{"formula": "W4BC", "sg": "P2/c", "case": "-1.5% biaxial strain in the (100) plane", "xc": "DFT (PBEsol)", "average volume per atom [Å^3/atom]": 12.4}
{"formula": "Pb₂BaP₂O₈", "sg": "No. 160", "xc": "SevenNet-l3i5+D3(BJ) (machine-learned potential)", "average volume per atom [Å^3/atom]": 14.3}
{"formula": "TaGeW2Si2", "sg": "Amm2", "xc": "r2SCAN meta-GGA", "theoretical bandgap energy [eV]": 0.00}
{"formula": "GdCsSeS", "sg": "No. 10", "xc": "r2SCAN0", "net spin moment [μB/atom]": 1.75}
{"formula": "TiHfCa₂O₆", "sg": "No. 87", "case": "+2.4% uniaxial strain along [100], other dimensions held", "xc": "PBEsol+U", "strain energy E_s [meV per atom]": 5.611, "uniaxial stress (tension positive) [GPa]": 6.077}
{"formula": "Mo2Ta2S5Te3", "sg": "P3m1", "xc": "SOGGA", "maximum spin magnetic moment on a single atom [Bohr magnetons]": 0.163}
{"formula": "Ge₂SnSiO₈", "sg": "No. 47", "case": "-2% uniaxial strain along [001]", "xc": "optB86b-vdW", "theoretical bandgap energy [eV]": 1.88}
{"formula": "InAgAuCo", "sg": "No. 119", "case": "at 1.5 GPa", "xc": "DFT (PBEsol)", "net spin moment [μB/atom]": 0.00}
{"formula": "ZnAgGd₂", "sg": "No. 123", "case": "+1% biaxial strain in the (001) plane", "xc": "DFT (PBEsol)", "out-of-plane strain normal to (001) [%]": -1.224}
{"formula": "C₆H₁₀O₆", "sg": "No. 5", "case": "at 6 GPa", "xc": "HSE06+D3", "longest H bond length in the first coordination shell [Å]": 1.096, "relative change in volume ΔV/V_0 [%]": -17.22}
{"formula": "Fe₃LaSr₂O₉", "sg": "No. 164", "case": "-1% biaxial strain in the (0001) plane", "xc": "r2SCAN meta-GGA", "out-of-plane strain normal to (0001) [%]": 0.562}
{"formula": "Pb₂ZnMg₃S₄Se₂", "sg": "No. 1", "xc": "HSE06 hybrid DFT", "theoretical bandgap energy [eV]": 2.49}